Calculated properties

Calculations on In2Al2SbAs2P (Pmm2) (1:1 superlattice) with SevenNet-0 (machine-learned potential) yield an incompressibility of 55 GPa.
With PET-OMat-S (machine-learned potential), we obtain for Pb4MnFeSe4Te2 (P3m1) (1:1 superlattice) an incompressibility of 46 GPa.
With MACE-MPA-0 (machine-learned potential), we obtain for PdFeCoNi (Pmmm) an incompressibility of 181 GPa.
With PET-MAD-S 1.6 (machine-learned potential), we obtain for ZnHgS2 (Pmn21) an incompressibility of 63 GPa.
With SevenNet-0 (machine-learned potential), we obtain for AgAuYTlO4 (P-6m2) (2:2 superlattice) an incompressibility of 95 GPa.
As measured, GaSb (F-43m) has a bulk modulus of 56 GPa (zincblende). Calculations on gallium antimonide with DFT-LDA yield an incompressibility of 57 GPa.
With DFT (PBE), we obtain for Zn4TeSeS2 (P-4m2) (1:1 superlattice) an incompressibility of 58 GPa.
Calculations on PdPtSi2 (P21/m) (1:1 superlattice) with PET-MAD-S 1.6 (machine-learned potential) yield an incompressibility of 156 GPa.
Calculations on AlGaCO (P3m1) (3 + 3 superlattice) with MACE-MPA-0 (machine-learned potential) yield an incompressibility of 126 GPa.
Calculations on HfSnGeSiO8 (I-4) (1:1 superlattice) with MACE-MPA-0 (machine-learned potential) yield an incompressibility of 197 GPa.
Calculations on PdNiGeSi (Pm) with PET-OMat-S (machine-learned potential) yield an incompressibility of 135 GPa.
Calculations on CsRbSe (P4/mmm) (2:2 superlattice) with PET-OMat-S (machine-learned potential) yield an incompressibility of 13 GPa.
Calculations on Fe2MnCoPd2Ni2 (Pmmm) (1:1 superlattice) with MACE-MPA-0 (machine-learned potential) yield an incompressibility of 165 GPa.
Calculations on TiSnO4 (P-421m) (2:2 superlattice) with DFT (PBE) yield an incompressibility of 190 GPa.
Calculations on Fe2CuNi (P4/mmm) with MACE-MPA-0 (machine-learned potential) yield an incompressibility of 173 GPa.
Calculations on Mg2Cu2SnSb (P-4m2) (1:1 superlattice) with PET-OMat-S (machine-learned potential) yield an incompressibility of 67 GPa.
Calculations on MnFeNi2Ge2 (P-6m2) (2:2 superlattice) with PET-OMat-S (machine-learned potential) yield an incompressibility of 131 GPa.
Calculations on In2AlGaSb2As2 (Pm) (1:1 superlattice) with PET-OMAD-S (machine-learned potential) yield an incompressibility of 51 GPa.
With MACE-MPA-0 (machine-learned potential), we obtain for MgZnCd2O4 (Pm) (2:2 superlattice) an incompressibility of 100 GPa.
With PET-OMat-S (machine-learned potential), we obtain for InGaAlAs3 (Pm) (1 + 1 superlattice) an incompressibility of 57 GPa.
With PET-MAD-S 1.6 (machine-learned potential), we obtain for CuAu-I-type GaSb0.5As0.5 (1:1 superlattice) an incompressibility of 56 GPa.
Calculations on V4C2AsP (P-3m1) (2:2 superlattice) with PET-OMAD-S (machine-learned potential) yield an incompressibility of 212 GPa.
Calculations on ordered Ta0.5Nb0.5N (P-3m1) with SevenNet-0 (machine-learned potential) yield an incompressibility of 307 GPa.
Calculations on MgCdSi2As2P2 (C2) (1 + 1 superlattice) with MACE-MPA-0 (machine-learned potential) yield an incompressibility of 74 GPa.